Crystal  System  Theory  Ga-P distance (bond to the leaving group) [Å]
reaction intermediate for cleavage of the Ga–P bond in Ga(OH)2(H2O)-PH2 (GaP cluster model) by HF in aqueous solution  3 further explicit waters, etchant at 1 mol/L, direct path with no adduct; at this point: with the bond whole and no new group other than water on the metal  B3LYP-D4/C-PCM  2.639
the second intermediate in the aqueous oxidation of the Ga-P bond of Ga(OH)2(H2O)-PH2 (a cluster model of GaP) by H2O2  no further explicit waters, etchant at 1 mol/L, multistep oxidation; at this point: with the bond whole and a new group other than water on the metal  B3LYP-D4/C-PCM  2.426